Simulation summary

r²SCAN shifted to the HSE06 gap run on TiTcPtAl in #216 finished: optical absorption coefficient for vertical transitions at a wavelength of 589 nm = 42 per μm, photovoltaic efficiency limit of a 0.5 μm film from direct optical transitions = 24.2 %
r2SCAN meta-GGA run on Hf4Fe2In3Sn2 in #10 finished: Hf spin moment magnitude (with SOC) = 0.14 μ_B, Fe spin moment magnitude (with SOC) = 1.57 μ_B
r²SCAN+U run on Cs4Ni3F10 in #64 finished: calculated energy gap = 5.06 eV
r2SCAN meta-GGA run on NiRhCuGe in #216 finished: unscreened free-electron (Drude) plasma energy = 5.68 eV, lowest plasmon energy = 16.18 eV, quasi-static Q_LSPR (−ε1/ε2) at 633 nm = 0.26, percentage of solar radiation absorbed by an opaque slab = 41 %, light transmittance τv of a 10 nm layer = 34 %, mean interband ε″ (800–2500 nm) = 23
r2SCAN meta-GGA run on Pd3CuGa4 in #146 finished: G = 56.4 GPa, Young's modulus = 149 GPa, Poisson's ratio = 0.32, density ρ = 9.49 g/cc, bulk modulus = 142 GPa, universal anisotropy = 0.19
r2SCAN meta-GGA run on SrPdGa4 in #51 finished: occupation n_4d per Pd atom = 9.2, occupied Pd 4d band centre relative to EF = -4.31 eV, occupation n_4s per Ga atom = 1.2, occupied Ga 4s band centre relative to EF = -6.19 eV, occupation n_4p per Ga atom = 2.1, occupied Ga 4p band centre relative to EF = -3.41 eV
r2SCAN meta-GGA run on MnCoIr6 in #123 finished: unscreened free-electron (Drude) plasma energy = 5.75 eV, minimum unscreened ħω_p over polarizations = 5.25 eV, quasi-static Q_LSPR (−ε1/ε2) at 633 nm = 0.34, percentage of solar radiation absorbed by an opaque slab = 25 %, light transmittance τv of a 10 nm layer = 10 %, hyperbolic spectral bandwidth Δ(ħω) = 0.00 eV
r2SCAN meta-GGA run on Ag3Sc3ZrSe8 in #166 finished: electron density-of-states effective mass = 1.7 m_0, effective density of states in the conduction band at 300 K = 5.3e+19 cm⁻³, energy difference between the first and second conduction bands = 0.00 eV, hole mass = 0.38 m_0, hole DOS effective mass = 0.75 m_0, valence band effective density of states Nv at 300 K = 1.6e+19 cm⁻³
r2SCAN meta-GGA run on ScNb4Ru5 in P4/mmm finished: interband part of Im ε(ω) at a photon energy of 0.5 eV = 100, interband part of Im ε(ω) at a photon energy of 0.75 eV = 48, interband part of Im ε(ω) at a photon energy of 1 eV = 30, interband part of Im ε(ω) at a photon energy of 1.25 eV = 26, interband part of Im ε(ω) at a photon energy of 1.5 eV = 23, interband part of Im ε(ω) at a photon energy of 2 eV = 24
r2SCAN meta-GGA run on cobalt tetraphosphide in #14 finished: main component Vzz of the EFG tensor at Co = -2.78 ×10²¹ V/m², Co quadrupolar asymmetry parameter ηQ = 0.19, absolute value of the nuclear quadrupole coupling constant of cobalt = 28.2 MHz, frequency of the uppermost Co NQR line = 6.03 MHz
r2SCAN meta-GGA run on Mg5Rh2AgIn2 in P4/mbm finished: occupation n_4d per Rh atom = 8.8, occupied Rh 4d band centre relative to EF = -2.43 eV, occupation n_4d per Ag atom = 9.9, occupied Ag 4d band centre relative to EF = -5.31 eV, occupation n_5s per In atom = 1.5, occupied In 5s band centre relative to EF = -5.92 eV
r²SCAN+U run on ZnMoF6 in R-3 finished: μ_Mo = 1.13 μ_B
r2SCAN meta-GGA run on CaCu2Sb2 in P4/nmm finished: formation energy = -0.43 eV atom⁻¹
r²SCAN+rVV10 run on AgAlTeSe in #9 finished: effective electron mass at 3° to the ab-plane normal = 0.15 m_0, electron m* (∥ b) = 0.16 m_0, effective mass of electrons at an angle of 3° to the crystallographic a axis = 0.16 m_0
r²SCAN+rVV10 run on K4Pu3TiTe8 in #166 finished: E_above_hull = 16 meV/atom, E_coh = 3.82 eV atom⁻¹, density ρ = 5.80 g/cc
r2SCAN meta-GGA run on CaLa2Cu2Al7 in #166 finished: electronic density of states at the Fermi level N(EF) = 0.40 per eV per atom
r²SCAN+rVV10 run on C10H22I2N10NiS2 in #2 finished: calculated Eg^dir = 3.55 eV, calculated Eg^SOC = 3.23 eV
r2SCAN meta-GGA run on CaCu2In3 in #63 finished: calcium 3d density of states at the Fermi energy per eV per calcium atom = 0.22, copper 3d density of states at the Fermi energy per eV per copper atom = 0.063, indium 5s density of states at the Fermi energy per eV per indium atom = 0.024, indium 5p density of states at the Fermi energy per eV per indium atom = 0.23
r2SCAN meta-GGA run on Sr7Ru4O19 in #12 finished: C11 = 182 GPa, C12 = 62.3 GPa, C13 = 67.2 GPa, C22 = 185 GPa, C23 = 78.3 GPa, C33 = 194 GPa
r2SCAN meta-GGA run on Mn4Pd5Pt4 in I4/m finished: average net Bader charge per Mn atom = 0.97 e, average net Bader charge per Pd atom = -0.33 e, average net Bader charge per Pt atom = -0.56 e
r2SCAN meta-GGA run on Ag3CuS2 in #141 finished: electron effective mass m* = 0.36 m_0
r2SCAN meta-GGA run on magnesium hexafluorogermanate in #225 finished: electron density-of-states effective mass = 0.60 m_0, effective density of states in the conduction band at 300 K = 1.2e+19 cm⁻³, energy difference between the first and second conduction bands = 3.93 eV, hole mass = 3.6 m_0, hole DOS effective mass = 16 m_0, valence band effective density of states Nv at 300 K = 1.7e+21 cm⁻³
r2SCAN meta-GGA run on Ca5TiSn4(BO3)10 in #2 finished: Pugh's ratio B/G = 2.01, speed of longitudinal sound waves = 7.33 km s⁻¹, S-wave velocity VS = 4.01 km s⁻¹, average speed of sound = 4.47 km s⁻¹, Debye temperature = 601 K, minimum phonon thermal conductivity = 1.7 W/m·K
r2SCAN meta-GGA run on ScCo3Si7 in #167 finished: mean atomic volume = 12.7 Å^3/atom